Relaxed structures from a DFT study of the reaction O-H* + Cu(dmap)2 → O-Cu(dmap)* + Hdmap (first ligand exchange; dmap = 1-dimethylamino-2-propoxo) on hydroxylated monoclinic HfO2(-111), with 2.3 terminal OH and 2.3 bridging OH per nm²

They can include metastable forms and reference structures, such as a clean host or a free molecule. Learned potentials proposed many of the starting structures, and made any amorphous part.

A slab (C10CuH36Hf36N2O80, net moment 1 μB), relaxed in r2SCAN+rVV10 with the first 45 atoms held:
165
Lattice="11.8704 0 0 -4.9449 11.0328 0 0 0 27.5" pbc="T T F"
H 5.751 0.775 6.004
H 0.148 4.439 6
H 6.411 8.122 6.001
O 6.536 0.742 6.556
O 0.933 4.409 6.553
O 7.196 8.091 6.554
H 7.313 2.317 6.789
H 1.708 5.995 6.787
H -3.897 9.674 6.787
O 7.827 3.063 7.194
O 2.221 6.74 7.193
O -3.384 10.418 7.194
O 10.59 0.437 7.717
O 4.985 4.115 7.717
O -0.62 7.793 7.717
O 4.18 0.523 7.891
O -1.425 4.201 7.891
O 4.84 7.878 7.891
O 1.743 1.992 8.309
Hf 9.5 2.307 8.263
O 8.008 5.67 8.308
Hf 3.895 5.984 8.263
O 2.403 9.348 8.307
Hf -1.71 9.662 8.263
Hf 6.26 0.164 8.485
O 8.253 0.694 8.528
Hf 3.756 2.563 8.468
Hf 0.655 3.841 8.484
O 2.648 4.372 8.528
Hf -1.849 6.241 8.467
Hf 6.92 7.519 8.484
O -2.957 8.05 8.527
Hf 4.416 9.918 8.467
Hf 0.508 0.409 8.787
Hf 6.774 4.087 8.787
Hf 1.168 7.764 8.787
O 5.817 2.115 9.188
O 0.213 5.793 9.187
O 6.478 9.47 9.187
O -0.555 2.245 9.378
O 5.71 5.923 9.378
O 0.105 9.6 9.378
O 8.502 3.201 9.728
O 2.897 6.879 9.728
O -2.708 10.556 9.728
O 3.696 2.765 10.432
O -1.905 6.441 10.435
O 4.357 10.109 10.432
O 6.612 0.146 10.782
O 1.008 3.828 10.789
O 7.271 7.505 10.799
O 0.204 0.295 10.935
O 6.469 3.983 10.946
O 0.865 7.652 10.938
Hf 5.493 1.979 11.29
Hf -0.112 5.656 11.295
Hf 6.155 9.327 11.291
Hf -0.269 2.274 11.544
Hf 0.389 9.63 11.539
O 4.224 0.412 11.611
O -1.377 4.09 11.625
Hf 5.991 5.963 11.61
O 4.885 7.768 11.625
O 9.623 1.682 11.664
Hf 8.508 3.498 11.745
O 4.019 5.356 11.693
O -1.588 9.037 11.675
Hf -2.698 10.851 11.748
Hf 2.918 7.17 11.757
Hf 8.361 0.123 11.969
Hf 2.754 3.789 11.98
Hf -2.849 7.472 11.983
O 1.766 1.788 12.349
O 8.041 5.474 12.351
O 2.429 9.143 12.351
O 7.232 1.957 12.493
O 1.638 5.634 12.51
O -3.977 9.308 12.521
O 4.545 2.994 12.838
O -1.048 6.687 12.842
O 5.224 10.369 12.831
O -0.29 2.503 13.578
O 5.983 6.217 13.642
O 0.378 9.895 13.57
O 8.803 3.512 13.912
O -2.407 10.883 13.919
O 8.026 0.004 14.048
O 3.214 7.214 13.972
O 2.405 3.634 14.068
O -3.173 7.333 14.078
Hf 1.469 1.676 14.511
Hf 7.718 5.354 14.487
Hf 2.119 9.038 14.488
O -0.004 5.058 14.72
O 5.6 1.382 14.754
Hf 7.591 1.922 14.787
Hf 4.486 3.203 14.796
Hf 1.997 5.592 14.779
Hf -1.108 6.877 14.804
O 6.243 8.747 14.817
Hf -3.614 9.272 14.791
Hf 5.164 10.586 14.782
O 0.258 0.082 15.037
Hf -1.26 3.469 15.028
O 6.511 3.757 15.006
O 0.904 7.442 15.014
Hf -0.603 10.818 15.035
Hf 4.953 7.185 15.245
O 9.661 1.567 15.42
O 4.049 5.187 15.359
O -1.54 8.923 15.39
O 3.894 9.111 15.52
O 3.26 1.658 15.583
O -2.329 5.33 15.559
O 0.411 2.708 16.102
O 6.803 6.374 16.124
O 1.078 10.064 16.105
H 7.362 7.191 16.35
H 0.936 3.463 16.486
H 1.599 10.819 16.485
O 7.332 1.341 16.741
O 1.699 4.977 16.71
O 8.014 8.59 16.703
H 8.175 1.273 17.199
H 2.513 4.972 17.222
H -3.136 8.331 17.287
H 6.471 3.93 17.365
O 4.616 7.251 17.407
H 1.864 7.465 17.48
H 4.766 4.304 17.621
H 3.7 9.08 17.632
H 5.719 9.816 17.573
H 8.394 4.891 17.852
C 5.682 3.96 18.109
C 3.799 8.141 18.181
Cu 6.339 6.868 18.299
C 2.406 7.595 18.416
H 5.541 2.948 18.514
H 7.196 10.107 18.469
C 6.133 9.917 18.576
H -1.32 5.625 18.782
C 8.423 5.319 18.873
H 2.438 6.63 18.929
O 8.105 6.678 18.85
H 1.832 8.295 19.03
H 5.647 10.756 19.094
N 6.029 4.91 19.172
N 5.922 8.669 19.318
C -2.044 5.114 19.42
H -1.78 4.053 19.453
C 4.486 8.419 19.513
C 7.374 4.609 19.721
H 7.524 3.521 19.779
H 4.034 5.1 19.783
H 4.002 9.277 20.006
C 5.005 4.849 20.214
H 4.388 7.553 20.174
H -1.968 5.532 20.427
H 7.704 8.782 20.4
H 4.942 3.841 20.648
C 6.635 8.727 20.595
H 7.425 5.027 20.731
H 5.238 5.557 21.009
H 6.443 7.815 21.161
H 6.313 9.595 21.186

A slab (C10CuH36Hf36N2O80, net moment 1 μB), relaxed in r2SCAN+rVV10 with the first 45 atoms held:
165
Lattice="11.8704 0 0 -4.9449 11.0328 0 0 0 27.5" pbc="T T F"
H 5.751 0.775 6.004
H 0.148 4.439 6
H 6.411 8.122 6.001
O 6.536 0.742 6.556
O 0.933 4.409 6.553
O 7.196 8.091 6.554
H 7.313 2.317 6.789
H 1.708 5.995 6.787
H -3.897 9.674 6.787
O 7.827 3.063 7.194
O 2.221 6.74 7.193
O -3.384 10.418 7.194
O 10.59 0.437 7.717
O 4.985 4.115 7.717
O -0.62 7.793 7.717
O 4.18 0.523 7.891
O -1.425 4.201 7.891
O 4.84 7.878 7.891
O 1.743 1.992 8.309
Hf 9.5 2.307 8.263
O 8.008 5.67 8.308
Hf 3.895 5.984 8.263
O 2.403 9.348 8.307
Hf -1.71 9.662 8.263
Hf 6.26 0.164 8.485
O 8.253 0.694 8.528
Hf 3.756 2.563 8.468
Hf 0.655 3.841 8.484
O 2.648 4.372 8.528
Hf -1.849 6.241 8.467
Hf 6.92 7.519 8.484
O -2.957 8.05 8.527
Hf 4.416 9.918 8.467
Hf 0.508 0.409 8.787
Hf 6.774 4.087 8.787
Hf 1.168 7.764 8.787
O 5.817 2.115 9.188
O 0.213 5.793 9.187
O 6.478 9.47 9.187
O -0.555 2.245 9.378
O 5.71 5.923 9.378
O 0.105 9.6 9.378
O 8.502 3.201 9.728
O 2.897 6.879 9.728
O -2.708 10.556 9.728
O 3.696 2.765 10.431
O -1.904 6.434 10.432
O 4.361 10.117 10.435
O 6.612 0.145 10.786
O 1.008 3.826 10.787
O 7.274 7.519 10.798
O 0.204 0.291 10.937
O 6.466 3.981 10.947
O 0.865 7.653 10.937
Hf 5.495 1.982 11.29
Hf -0.106 5.651 11.291
Hf 6.147 9.331 11.291
Hf -0.273 2.275 11.548
Hf 0.387 9.627 11.543
O 4.223 0.411 11.603
O -1.376 4.09 11.625
Hf 5.995 5.964 11.605
O 4.881 7.771 11.606
O 9.623 1.68 11.673
O 4.023 5.357 11.7
O -1.598 9.035 11.677
Hf -2.693 10.86 11.74
Hf 8.506 3.508 11.759
Hf 2.919 7.174 11.76
Hf 8.361 0.123 11.975
Hf 2.755 3.79 11.98
Hf -2.849 7.453 11.976
O 1.76 1.79 12.344
O 8.037 5.478 12.35
O 2.426 9.149 12.351
O 7.233 1.955 12.496
O 1.64 5.634 12.505
O -3.983 9.311 12.547
O 4.533 2.979 12.836
O -1.044 6.683 12.832
O 5.225 10.353 12.851
O -0.296 2.5 13.585
O 5.992 6.264 13.62
O 0.365 9.881 13.576
O 8.808 3.515 13.923
O -2.404 10.889 13.899
O 3.206 7.229 13.967
O 8.026 -0.001 14.053
O 2.39 3.629 14.066
O -3.161 7.343 14.068
Hf 1.466 1.686 14.51
Hf 7.682 5.384 14.547
Hf 2.13 9.041 14.495
O -0.005 5.06 14.713
Hf -3.612 9.289 14.705
O 5.599 1.375 14.759
Hf 7.594 1.924 14.781
Hf 4.478 3.2 14.796
Hf 2 5.601 14.771
Hf -1.103 6.872 14.79
Hf 5.16 10.587 14.807
O 6.269 8.769 14.887
Hf -1.268 3.478 15.035
O 6.5 3.742 14.958
O 0.893 7.453 15.009
Hf -0.603 10.824 15.038
O 0.275 0.078 15.062
Hf 4.974 7.162 15.248
O 4.045 5.179 15.295
O 9.667 1.564 15.426
O -1.591 8.946 15.428
O 3.252 1.648 15.582
O -2.324 5.352 15.557
O 3.899 9.114 15.551
O 0.418 2.718 16.103
O 6.728 6.332 16.1
O 1.067 10.067 16.108
H 0.943 3.463 16.496
H 7.53 7.501 16.53
H 1.594 10.816 16.491
O 7.338 1.338 16.735
O 1.718 5.028 16.711
O 8.062 8.382 16.71
H 5.853 3.393 17.103
H -2.986 8.119 17.139
H 8.184 1.276 17.188
H 2.53 5.1 17.223
H 7.87 4.228 17.431
O 4.525 7.084 17.371
H 1.895 7.818 17.362
H 4.176 3.803 17.6
C 5.141 3.408 17.929
H 4.013 9.016 17.867
Cu 6.239 6.388 18.084
H -1.673 4.63 18.203
C 3.866 7.998 18.247
H 6.124 9.433 18.165
H 5.003 2.374 18.277
C 2.375 7.742 18.336
C 8.072 4.527 18.483
H 9.621 3.004 18.638
O 7.948 5.901 18.641
H 2.17 6.747 18.739
C 9.486 4.075 18.819
N 5.671 4.264 18.993
H 1.908 8.486 18.987
C 6.461 9.183 19.168
H 7.548 9.156 19.157
H 7.111 2.732 19.316
C 7.034 3.829 19.366
C 4.483 7.873 19.635
N 5.951 7.866 19.57
H 3.766 4.536 19.824
H 9.716 4.285 19.867
H 6.122 9.955 19.874
C 4.754 4.182 20.126
H 4.172 6.924 20.079
H 4.123 8.688 20.282
H 7.221 4.149 20.396
H 4.65 3.147 20.487
H 7.619 7.37 20.722
C 6.547 7.501 20.856
H 5.113 4.796 20.951
H 6.129 6.556 21.197
H 6.349 8.273 21.613

A slab (C10CuH36Hf36N2O80, net moment 1 μB), relaxed in r2SCAN+rVV10 with the first 45 atoms held:
165
Lattice="11.8704 0 0 -4.9449 11.0328 0 0 0 27.5" pbc="T T F"
H 5.751 0.775 6.004
H 0.148 4.439 6
H 6.411 8.122 6.001
O 6.536 0.742 6.556
O 0.933 4.409 6.553
O 7.196 8.091 6.554
H 7.313 2.317 6.789
H 1.708 5.995 6.787
H -3.897 9.674 6.787
O 7.827 3.063 7.194
O 2.221 6.74 7.193
O -3.384 10.418 7.194
O 10.59 0.437 7.717
O 4.985 4.115 7.717
O -0.62 7.793 7.717
O 4.18 0.523 7.891
O -1.425 4.201 7.891
O 4.84 7.878 7.891
O 1.743 1.992 8.309
Hf 9.5 2.307 8.263
O 8.008 5.67 8.308
Hf 3.895 5.984 8.263
O 2.403 9.348 8.307
Hf -1.71 9.662 8.263
Hf 6.26 0.164 8.485
O 8.253 0.694 8.528
Hf 3.756 2.563 8.468
Hf 0.655 3.841 8.484
O 2.648 4.372 8.528
Hf -1.849 6.241 8.467
Hf 6.92 7.519 8.484
O -2.957 8.05 8.527
Hf 4.416 9.918 8.467
Hf 0.508 0.409 8.787
Hf 6.774 4.087 8.787
Hf 1.168 7.764 8.787
O 5.817 2.116 9.188
O 0.213 5.793 9.187
O 6.478 9.47 9.187
O -0.556 2.245 9.378
O 5.71 5.923 9.378
O 0.104 9.6 9.378
O 8.502 3.201 9.728
O 2.897 6.879 9.728
O -2.708 10.556 9.728
O 3.695 2.754 10.436
O -1.909 6.441 10.435
O 4.361 10.116 10.432
O 6.607 0.152 10.793
O 1.007 3.821 10.788
O 7.274 7.501 10.789
O 0.207 0.297 10.936
O 6.471 3.975 10.936
O 0.864 7.657 10.945
Hf 5.489 1.973 11.294
Hf -0.115 5.658 11.294
Hf 6.157 9.331 11.296
Hf -0.27 2.272 11.537
Hf 5.995 5.951 11.539
O 4.226 0.411 11.635
O -1.38 4.091 11.622
O 4.887 7.768 11.627
Hf 0.385 9.638 11.6
O 9.62 1.688 11.662
Hf 8.511 3.497 11.748
O 4.014 5.357 11.66
Hf 2.902 7.174 11.743
O -1.584 9.028 11.675
Hf -2.687 10.837 11.761
Hf 8.361 0.124 11.971
Hf 2.756 3.798 11.979
Hf -2.85 7.469 11.985
O 2.436 9.158 12.338
O 1.771 1.777 12.358
O 8.038 5.469 12.357
O 7.23 1.954 12.514
O 1.625 5.632 12.499
O -3.963 9.307 12.505
O 4.559 3.01 12.845
O -1.053 6.681 12.849
O 5.223 10.391 12.824
O -0.287 2.52 13.572
O 5.97 6.16 13.567
O 0.355 9.864 13.635
O 8.801 3.514 13.923
O 3.189 7.189 13.906
O -2.393 10.854 13.98
O 2.409 3.673 14.058
O -3.18 7.326 14.083
O 3.102 11.016 14.066
Hf 1.463 1.659 14.484
Hf 7.724 5.35 14.51
Hf 2.118 9.037 14.473
O 6.245 8.726 14.629
O 5.59 1.396 14.828
Hf 7.591 1.914 14.797
Hf 4.492 3.227 14.802
O -0.014 5.059 14.761
Hf 1.98 5.6 14.789
Hf -1.117 6.885 14.813
Hf -3.617 9.256 14.823
Hf 5.159 10.545 14.785
Hf -1.265 3.454 15.027
O 6.518 3.761 15.025
Hf 5.001 7.148 15.004
O 0.903 7.435 15.028
O 0.242 0.072 15.052
Hf -0.617 10.856 15.246
O 9.677 1.561 15.408
O 4.038 5.245 15.413
O 3.222 1.729 15.507
O -1.56 8.869 15.492
O -2.35 5.332 15.58
O 3.943 9.008 15.561
O 1.225 10.054 16.042
O 0.418 2.702 16.111
O 6.654 6.384 16.079
H 7.145 7.195 16.428
H 0.933 3.469 16.474
H 1.71 10.786 16.494
O 7.817 8.624 16.684
O 7.413 1.323 16.758
O 1.705 5.029 16.752
H 8.281 1.277 17.169
H 2.546 4.979 17.216
H 1.106 7.932 17.323
H 5.603 2.213 17.443
H 3.98 3.017 17.395
O -0.847 11.028 17.41
H -3.524 8.392 17.478
H 0.437 -0.001 17.642
H 2.03 1.57 17.738
H -0.756 6.682 17.828
H 8.85 5.738 17.894
C 4.664 2.387 17.971
Cu -1.647 9.539 18.324
C 4.002 1.069 18.352
C 1.216 8.236 18.36
H 1.665 9.226 18.388
C 2.527 1.262 18.659
C -4.409 10.897 18.717
H 4.906 2.941 18.882
C -0.747 6.947 18.892
H 1.86 7.517 18.884
C 8.892 5.799 18.983
O -2.771 8.199 18.967
N -0.104 8.275 19.003
H 7.103 9.905 18.985
N -2.996 11.013 19.102
H -0.056 0.633 19.233
H 4.515 0.717 19.263
H 2.366 2.043 19.415
H 9.338 4.878 19.369
H 7.872 5.875 19.363
H -0.144 6.187 19.409
C -2.175 7.014 19.416
C 0.077 8.652 20.414
H -2.139 7.021 20.522
H 0.562 9.627 20.459
C -2.878 10.855 20.556
H -3.193 9.848 20.825
H 0.715 7.92 20.927
H -0.884 8.703 20.921
H -1.843 11.005 20.866
H 1.438 0.56 21.073

A slab (C5CuH23Hf36NO79, net moment 1 μB), relaxed in r2SCAN+rVV10 with the first 45 atoms held:
145
Lattice="11.8704 0 0 -4.9449 11.0328 0 0 0 27.5" pbc="T T F"
H 5.751 0.775 6.004
H 0.148 4.439 6
H 6.411 8.122 6.001
O 6.536 0.742 6.556
O 0.933 4.409 6.553
O 7.196 8.091 6.554
H 7.313 2.317 6.789
H 1.708 5.995 6.787
H -3.897 9.674 6.787
O 7.827 3.063 7.194
O 2.221 6.74 7.193
O -3.384 10.418 7.194
O 10.59 0.437 7.717
O 4.985 4.115 7.717
O -0.62 7.793 7.717
O 4.18 0.523 7.891
O -1.425 4.201 7.891
O 4.84 7.878 7.891
O 1.743 1.992 8.309
Hf 9.5 2.307 8.263
O 8.008 5.67 8.308
Hf 3.895 5.984 8.263
O 2.403 9.348 8.307
Hf -1.71 9.662 8.263
Hf 6.26 0.164 8.485
O 8.253 0.694 8.528
Hf 3.756 2.563 8.468
Hf 0.655 3.841 8.484
O 2.648 4.372 8.528
Hf -1.849 6.241 8.467
Hf 6.92 7.519 8.484
O -2.957 8.05 8.527
Hf 4.416 9.918 8.467
Hf 0.508 0.409 8.787
Hf 6.774 4.087 8.787
Hf 1.168 7.764 8.787
O 5.817 2.115 9.188
O 0.213 5.793 9.187
O 6.478 9.47 9.187
O -0.555 2.245 9.378
O 5.71 5.923 9.378
O 0.105 9.6 9.378
O 8.502 3.201 9.728
O 2.897 6.879 9.728
O -2.708 10.556 9.728
O 3.698 2.762 10.431
O -1.904 6.442 10.433
O 4.36 10.122 10.435
O 6.614 0.145 10.789
O 1.007 3.824 10.784
O 7.274 7.515 10.794
O 0.202 0.292 10.938
O 6.47 3.983 10.946
O 0.865 7.653 10.936
Hf 5.498 1.978 11.29
Hf -0.111 5.651 11.291
Hf 6.148 9.33 11.289
Hf -0.274 2.275 11.544
Hf 0.388 9.627 11.54
O 4.225 0.41 11.611
O -1.381 4.091 11.616
Hf 6.001 5.961 11.593
O 4.884 7.767 11.608
O 9.623 1.683 11.686
O 4.024 5.354 11.69
O -1.594 9.035 11.678
Hf -2.697 10.851 11.743
Hf 8.503 3.514 11.766
Hf 2.918 7.168 11.755
Hf 8.358 0.126 11.985
Hf 2.755 3.79 11.974
Hf -2.852 7.458 11.984
O 1.768 1.785 12.344
O 8.036 5.489 12.358
O 2.429 9.143 12.351
O 7.232 1.96 12.502
O 1.636 5.629 12.501
O -3.986 9.309 12.538
O 4.546 2.99 12.834
O -1.046 6.683 12.836
O 5.212 10.339 12.849
O -0.275 2.534 13.571
O 5.98 6.244 13.617
O 0.372 9.877 13.575
O 8.799 3.529 13.932
O 3.203 7.2 13.949
O -2.394 10.879 13.913
O 2.409 3.637 14.061
O -3.154 7.357 14.086
O 3.065 11.03 14.069
Hf 1.47 1.69 14.503
Hf 2.132 9.023 14.485
Hf 7.685 5.409 14.582
O -0.002 5.056 14.711
O 5.601 1.376 14.765
Hf 7.611 1.937 14.807
Hf 4.492 3.201 14.789
Hf 1.989 5.591 14.772
Hf -1.099 6.869 14.796
Hf -3.604 9.295 14.752
Hf 5.152 10.586 14.799
O 6.277 8.782 14.93
O 0.262 0.1 14.998
Hf -1.269 3.472 15.026
O 6.497 3.75 15.015
O 0.905 7.439 15.026
Hf -0.593 10.822 15.028
Hf 4.97 7.124 15.208
O 9.678 1.552 15.368
O 4.036 5.184 15.361
O -1.541 8.924 15.424
O 3.891 9.081 15.524
O 3.261 1.657 15.583
O -2.311 5.346 15.58
O 0.411 2.705 16.101
O 6.776 6.394 16.076
O 1.088 10.062 16.117
H 0.932 3.465 16.481
H 1.646 10.786 16.479
O 1.71 4.978 16.71
O 7.428 1.469 16.789
O -3.68 8.867 16.849
H -2.783 8.603 17.085
H 6.639 1.777 17.241
H 2.542 4.908 17.187
Cu 6.656 7.823 17.342
O 4.797 7.257 17.395
H 4.959 10.361 17.547
H 6.695 10.806 17.619
H 3.577 8.884 17.746
H 2.17 6.916 18.088
C 5.836 10.453 18.189
C 4.006 8.032 18.286
N 6.143 9.139 18.79
C 2.872 7.21 18.867
H 10.537 0.15 18.97
H 3.261 6.307 19.344
H -3.79 9.735 19.301
C 4.933 8.53 19.386
H 2.324 7.793 19.612
C 7.209 9.299 19.787
H 5.261 7.675 19.985
H 4.429 9.25 20.045
H 7.473 8.326 20.2
H 6.881 9.958 20.6

A slab (C5CuH23Hf36NO79, net moment 1 μB), relaxed in r2SCAN+rVV10 with the first 45 atoms held:
145
Lattice="11.8704 0 0 -4.9449 11.0328 0 0 0 27.5" pbc="T T F"
H 5.751 0.775 6.004
H 0.148 4.439 6
H 6.411 8.122 6.001
O 6.536 0.742 6.556
O 0.933 4.409 6.553
O 7.196 8.091 6.554
H 7.313 2.317 6.789
H 1.708 5.995 6.787
H -3.897 9.674 6.787
O 7.827 3.063 7.194
O 2.221 6.74 7.193
O -3.384 10.418 7.194
O 10.59 0.437 7.717
O 4.985 4.115 7.717
O -0.62 7.793 7.717
O 4.18 0.523 7.891
O -1.425 4.201 7.891
O 4.84 7.878 7.891
O 1.743 1.992 8.309
Hf 9.5 2.307 8.263
O 8.008 5.67 8.308
Hf 3.895 5.984 8.263
O 2.403 9.348 8.307
Hf -1.71 9.662 8.263
Hf 6.26 0.164 8.485
O 8.253 0.694 8.528
Hf 3.756 2.563 8.468
Hf 0.655 3.841 8.484
O 2.648 4.372 8.528
Hf -1.849 6.241 8.467
Hf 6.92 7.519 8.484
O -2.957 8.05 8.527
Hf 4.416 9.918 8.467
Hf 0.508 0.409 8.787
Hf 6.774 4.087 8.787
Hf 1.168 7.764 8.787
O 5.817 2.115 9.188
O 0.213 5.793 9.187
O 6.478 9.47 9.187
O -0.555 2.245 9.378
O 5.71 5.923 9.378
O 0.105 9.6 9.378
O 8.502 3.201 9.728
O 2.897 6.879 9.728
O -2.708 10.556 9.728
O 3.698 2.768 10.434
O -1.905 6.436 10.431
O 4.36 10.12 10.434
O 6.612 0.147 10.788
O 1.01 3.825 10.788
O 7.272 7.513 10.791
O 0.204 0.293 10.937
O 6.468 3.982 10.947
O 0.866 7.653 10.937
Hf 5.494 1.981 11.295
Hf -0.107 5.65 11.289
Hf 6.147 9.329 11.289
Hf -0.273 2.274 11.542
Hf 0.389 9.628 11.542
O 4.223 0.411 11.61
O -1.377 4.09 11.621
Hf 5.998 5.961 11.596
O 4.883 7.768 11.607
O 9.624 1.681 11.679
O 4.022 5.356 11.696
O -1.594 9.035 11.674
Hf -2.695 10.849 11.741
Hf 8.504 3.512 11.762
Hf 2.918 7.172 11.759
Hf 8.36 0.124 11.98
Hf 2.758 3.791 11.985
Hf -2.854 7.458 11.975
O 1.77 1.786 12.345
O 8.036 5.486 12.355
O 2.429 9.146 12.354
O 7.233 1.959 12.5
O 1.637 5.632 12.509
O -3.987 9.308 12.531
O 4.539 2.99 12.848
O -1.046 6.685 12.823
O 5.217 10.341 12.85
O -0.285 2.507 13.573
O 5.981 6.25 13.619
O 0.373 9.881 13.574
O 8.806 3.516 13.925
O -2.399 10.873 13.909
O 3.205 7.215 13.959
O 8.028 0.001 14.061
O 2.397 3.632 14.079
O -3.155 7.356 14.074
Hf 1.478 1.677 14.494
Hf 2.128 9.031 14.498
Hf 7.685 5.408 14.575
O 5.602 1.373 14.745
O -0.009 5.054 14.702
Hf -3.606 9.293 14.743
Hf 7.589 1.933 14.796
Hf 4.489 3.198 14.811
Hf 2.004 5.598 14.777
Hf -1.103 6.872 14.777
Hf 5.15 10.586 14.802
O 6.27 8.786 14.927
O 0.257 0.101 15.001
Hf -1.271 3.471 15.009
O 6.5 3.751 15.006
O 0.898 7.439 15.019
Hf -0.59 10.821 15.037
Hf 4.973 7.12 15.225
O 4.034 5.183 15.336
O 9.666 1.57 15.436
O -1.544 8.916 15.41
O 3.889 9.089 15.548
O 3.26 1.642 15.577
O -2.309 5.345 15.58
O 0.421 2.703 16.105
O 6.801 6.404 16.065
O 1.073 10.06 16.113
H 0.982 3.421 16.476
H 1.598 10.816 16.491
O 7.317 1.318 16.735
O 1.734 5.121 16.749
O -3.661 8.893 16.843
H 0.887 5.382 17.119
H -2.758 8.635 17.06
H 8.143 1.288 17.226
Cu 6.697 7.83 17.339
O 4.865 7.24 17.409
H 4.9 10.236 17.493
H 6.598 10.825 17.545
H 3.507 8.721 17.872
C 5.768 10.428 18.129
H 2.49 6.471 18.272
C 4.069 7.918 18.369
N 6.168 9.163 18.771
H 10.421 0.133 18.887
C 3.099 6.96 19.03
H -3.794 9.89 19.214
C 5.013 8.502 19.415
H 3.646 6.181 19.567
H 2.453 7.493 19.732
C 7.244 9.423 19.735
H 5.411 7.682 20.018
H 4.491 9.203 20.081
H 7.574 8.483 20.176
H 6.894 10.09 20.533

A slab (C5CuH23Hf36NO79, net moment 1 μB), relaxed in r2SCAN+rVV10 with the first 45 atoms held:
145
Lattice="11.8704 0 0 -4.9449 11.0328 0 0 0 27.5" pbc="T T F"
H 5.751 0.775 6.004
H 0.148 4.439 6
H 6.411 8.122 6.001
O 6.536 0.742 6.556
O 0.933 4.409 6.553
O 7.196 8.091 6.554
H 7.313 2.317 6.789
H 1.708 5.995 6.787
H -3.897 9.674 6.787
O 7.827 3.063 7.194
O 2.221 6.74 7.193
O -3.384 10.418 7.194
O 10.59 0.437 7.717
O 4.985 4.115 7.717
O -0.62 7.793 7.717
O 4.18 0.523 7.891
O -1.425 4.201 7.891
O 4.84 7.878 7.891
O 1.743 1.992 8.309
Hf 9.5 2.307 8.263
O 8.008 5.67 8.308
Hf 3.895 5.984 8.263
O 2.403 9.348 8.307
Hf -1.71 9.662 8.263
Hf 6.26 0.164 8.485
O 8.253 0.694 8.528
Hf 3.756 2.563 8.468
Hf 0.655 3.841 8.484
O 2.648 4.372 8.528
Hf -1.849 6.241 8.467
Hf 6.92 7.519 8.484
O -2.957 8.05 8.527
Hf 4.416 9.918 8.467
Hf 0.508 0.409 8.787
Hf 6.774 4.087 8.787
Hf 1.168 7.764 8.787
O 5.817 2.116 9.188
O 0.213 5.793 9.187
O 6.478 9.47 9.187
O -0.556 2.245 9.378
O 5.71 5.923 9.378
O 0.104 9.6 9.378
O 8.502 3.201 9.728
O 2.897 6.879 9.728
O -2.708 10.556 9.728
O 3.696 2.763 10.432
O -1.905 6.439 10.433
O 4.36 10.118 10.434
O 6.611 0.145 10.787
O 1.008 3.824 10.786
O 7.274 7.513 10.793
O 0.204 0.292 10.937
O 6.469 3.983 10.945
O 0.865 7.653 10.937
Hf 5.494 1.98 11.292
Hf -0.11 5.651 11.291
Hf 6.149 9.328 11.289
Hf -0.273 2.274 11.544
Hf 0.387 9.627 11.542
O 4.223 0.411 11.612
O -1.378 4.09 11.621
Hf 5.999 5.961 11.592
O 4.883 7.768 11.608
O 9.623 1.681 11.678
O 4.022 5.356 11.692
O -1.595 9.035 11.676
Hf -2.697 10.85 11.744
Hf 8.505 3.513 11.763
Hf 2.918 7.171 11.756
Hf 8.36 0.124 11.976
Hf 2.756 3.791 11.978
Hf -2.852 7.457 11.984
O 1.766 1.785 12.347
O 8.036 5.486 12.359
O 2.427 9.145 12.353
O 7.232 1.96 12.496
O 1.637 5.63 12.503
O -3.987 9.307 12.537
O 4.544 2.994 12.838
O -1.046 6.684 12.835
O 5.219 10.344 12.847
O -0.289 2.512 13.576
O 5.98 6.248 13.615
O 0.368 9.877 13.575
O 8.803 3.514 13.927
O -2.401 10.876 13.915
O 3.202 7.207 13.953
O 8.025 0.004 14.055
O 2.405 3.635 14.065
O -3.156 7.355 14.084
Hf 1.47 1.687 14.505
Hf 2.124 9.032 14.493
Hf 7.684 5.406 14.576
O 5.598 1.373 14.737
O -0.004 5.055 14.71
Hf 7.588 1.932 14.791
Hf 4.491 3.198 14.799
Hf 1.99 5.592 14.772
Hf -1.101 6.869 14.795
Hf -3.606 9.293 14.751
Hf 5.152 10.591 14.796
O 6.27 8.786 14.927
O 0.258 0.101 15.012
Hf -1.27 3.472 15.024
O 6.497 3.751 15.003
O 0.903 7.439 15.025
Hf -0.593 10.822 15.036
Hf 4.969 7.127 15.205
O 9.66 1.567 15.436
O 4.036 5.186 15.357
O -1.548 8.919 15.421
O 3.89 9.096 15.53
O 3.261 1.652 15.58
O -2.315 5.341 15.578
O 0.411 2.708 16.102
O 6.775 6.39 16.07
O 1.075 10.063 16.109
H 0.933 3.468 16.478
H 1.599 10.822 16.485
O 7.31 1.324 16.733
O 1.708 4.981 16.711
O -3.68 8.857 16.849
H -2.779 8.598 17.076
H 8.137 1.295 17.223
H 2.54 4.908 17.189
Cu 6.667 7.798 17.348
O 4.798 7.254 17.39
H 5.031 10.321 17.562
H 6.76 10.765 17.687
H 3.602 8.893 17.764
H 2.164 6.942 18.067
C 5.888 10.409 18.234
C 4.017 8.025 18.291
N 6.172 9.086 18.823
C 2.867 7.214 18.854
H 10.572 0.096 19.02
H 3.238 6.297 19.32
H -3.755 9.645 19.349
C 4.948 8.487 19.403
H 2.324 7.795 19.604
C 7.235 9.218 19.826
H 5.26 7.615 19.986
H 4.455 9.202 20.075
H 7.48 8.235 20.228
H 6.915 9.872 20.646
